First-principles data

Within PET-OMat-S (machine-learned potential), trigonal EuLaPd2Sb2 (P-3m1) is found to have a bulk modulus of 64 GPa.
monoclinic PbMg4TeS2Se2 (Cm) was studied in PET-OMAD-S (machine-learned potential), where its bulk modulus equals 53 GPa.
trigonal TiW3S6Te2 (P3m1) was studied in rVV10, where its bulk modulus equals 52 GPa.
tetragonal V4CrMn (P4/mmm) was studied in PET-OMat-S (machine-learned potential), where its bulk modulus equals 205 GPa.
Within Stillinger-Weber (force field), orthorhombic Hg4CdSe4Te (Imm2) is found to have a bulk modulus of 49 GPa.
Within PET-OMat-S (machine-learned potential), tetragonal In4AlAs5 (I-4m2) is found to have a bulk modulus of 52 GPa.
orthorhombic CaLaAu4 (Imm2) was studied in GGA-PBEsol, where its bulk modulus equals 88 GPa.
Within GGA-PBEsol, TiSi2-type RuAl2 (pressure: 8 GPa) is found to have a bulk modulus of 214 GPa.
tetragonal LiZn2AlO4 (I-42m) was studied in GGA-PBEsol, where its bulk modulus equals 122 GPa.
tetragonal ZrCu2Ge2 (I4/mmm) was studied in GGA-PBEsol, where its bulk modulus equals 138 GPa.
monoclinic Zn2HgGe3As6 (C2) was studied in GGA-PBEsol, where its bulk modulus equals 65 GPa.
Within MACE-MPA-0 (machine-learned potential), HfMoSn2S8 (C2/m) is found to have a bulk modulus of 35 GPa.